Calculated properties

When ScPb2TaO6 (Pmm2) is calculated with MACE-MPA-0 (machine-learned potential), the min. optical phonon freq. at Γ (imag. as negative) is -75.14 1/cm.

We ran GGA-PBEsol on Sc2GaAlS5O (Cm) and found that its formation energy is -1.57 eV per atom.

We ran GGA-PBE on Al2AsSb (R3m) (-4.5% uniaxial strain along [0001]) and found that its E_strained − E_unstrained is 18.19 meV atom⁻¹ and its uniaxial stress (tension positive) is -4.748 GPa.

When TaNbN2 (P-3m1) is calculated with GGA-PBEsol, the lattice parameter a is 2.949 Å, the lattice parameter c is 11.07 Å, the density ρ is 12.02 g/cc, the mean NN distance is 2.190 Å, the minimum first-shell coordination distance d_min of Ta is 2.187 Å and the longest Ta–X distance (X = first-shell neighbor) is 2.199 Å.

When orthorhombic sodium cobalt oxide (Pmmn, orthorhombic) is calculated with GGA-PBE, the formation energy is -1.15 eV per atom.

When Sn2Ge5Si5 (P3m1) is calculated with GGA-PBEsol, the formation energy is 0.10 eV per atom.

When Sr2NbTiO6 (P4/mmm) (+1% biaxial strain in the (001) plane, other dimensions held) is calculated with GGA-PBEsol, the calculated bandgap energy is 0.00 eV.

When a 2D form of BiInSe2Te (+1% biaxial strain in its plane) is calculated with GGA-PBE, the calculated direct band gap is 1.248 eV.

When trigonal ScCu2GaO4 (P312, trigonal) is calculated with GGA-PBEsol, the formation energy is -1.88 eV per atom.

We ran r²SCAN on BiCrO3 (R32) (-3% uniaxial strain along [0001]) and found that its net magnetization is 0.60 μ_B/atom. Measurements on unstrained BiCrO3 (C2/c) find a saturation moment per atom of 0.01 μB (in a saturating field, approximate weak net moment of antiferromagnet, below 120 K).

We ran GGA-PBE on orthorhombic HfZr2NbO8 (Pmm2, orthorhombic) (-3% uniaxial strain along [100]) and found that its volume per atom is 11.1 Å³ per atom.

When orthorhombic Ba3HfTi2O9 (Amm2, orthorhombic) is calculated with SCAN, the conduction-band effective mass is 0.94 m0.

When In2Ga3PSb4 (R3m) (-1% biaxial strain in the (10-10) plane) is calculated with GGA-PBE, the lattice parameter a is 4.436 Å, the lattice parameter c is 53.81 Å, the density ρ is 5.244 g/cc, the mean NN distance is 2.630 Å, the minimum first-shell coordination distance d_min of P is 2.379 Å and the longest P–X distance (X = first-shell neighbor) is 2.646 Å.

When tetragonal strontium peroxide (I4/mmm, tetragonal) is calculated with GW (G0W0@PBE), the calculated bandgap energy is 5.12 eV.

When cubic PdNi3 (Fm-3m, cubic) is calculated with SCAN, the near-Fermi-level density of states (DOS, window half-width ≈ 0.2 eV) is 0.926 states/eV per atom, the mean Fermi speed is 3.899 10⁵ m/s, the spin polarisation near the Fermi level is -69.76 % and the maximum spin magnetic moment on a single atom is 0.787 μB.

We ran GGA-PBE on MnFe2Pt2Co7 (Pmm2) and found that its volume per atom is 12.2 Å³ per atom.